Computed values

wolframite-type MgMoO4, tantalum replacing molybdenum, 1 in every 4 substituted by r2SCAN => net spin moment of the cell 1 μB, largest spin moment on one atom 0.196 μB